DFT results

Sn2CaF6 in P-1 by r2SCAN+rVV10 → mass density 4.52 g/cm3, E_hull (compound itself excluded from the hull) -8 meV atom⁻¹, cohesive energy of the solid 4.67 eV/atom
SrZrO3 in Pnma by r²SCAN → mass density 5.42 g/cm3, E_hull (compound itself excluded from the hull) -38 meV atom⁻¹, cohesive energy of the solid 6.78 eV/atom; vs experimental value: density = 5.48 g/cm³
Zr3YN in Pmn21 by r²SCAN → mass density 5.98 g/cm3, E_hull (compound itself excluded from the hull) 78 meV atom⁻¹, cohesive energy of the solid 5.95 eV/atom, total density of states (TDOS) at EF 0.71 per eV per atom
Ca8La8Fe8Sn7AsO48 in P1 by r2SCAN+U → mass density 5.97 g/cm3, E_hull (compound itself excluded from the hull) 43 meV atom⁻¹
Zn15Cd2La2 in R-3m by r²SCAN → mass density 7.64 g/cm3, E_hull (compound itself excluded from the hull) 14 meV atom⁻¹, cohesive energy of the solid 1.96 eV/atom, total density of states (TDOS) at EF 0.21 per eV per atom
SmTlS2 in R-3m by r²SCAN → mass density 6.34 g/cm3, E_hull (compound itself excluded from the hull) -23 meV atom⁻¹
Al2BiSb in I-42d by r2SCAN+rVV10 → mass density 5.24 g/cm3, E_hull (compound itself excluded from the hull) 14 meV atom⁻¹, cohesive energy of the solid 3.31 eV/atom
Co2ZrB2 in I4/mmm by r²SCAN → mass density 7.50 g/cm3, E_hull (compound itself excluded from the hull) 25 meV atom⁻¹, cohesive energy of the solid 6.12 eV/atom, total density of states (TDOS) at EF 0.34 per eV per atom